DFT results

GaCl<sub>3</sub> on H-terminated Si<sub>0.5</sub>Ge<sub>0.5</sub>(100)-(2×1), with one H per dimer atom, coverage 0.82 per nm², reacted: its Ga on 1 Ge, 1 of its Cl on 1 Si, inserted into a surface bond, and in the surface 1 Ge-Si bond opened by ωB97M-V//r2SCAN+rVV10 (remark: not checked against measurements; one random arrangement of the alloy; counts from the monomer, though the vapour can be largely dimers; other products may be lower) -> reactive adsorption energy from the gas (negative if exothermic) -0.98 eV